Simulation summary

RPBE//rev-vdW-DF2 predicts that the H-transfer step from adsorbed CH₃CH(CH₃)O to the Ru(0001) surface, CH₃CH(CH₃)O* → CH₃C(CH₃)O* + H* (remark: not checked against measurements) has a reaction energy at infinite separation of the adsorbed species of 0.39 eV.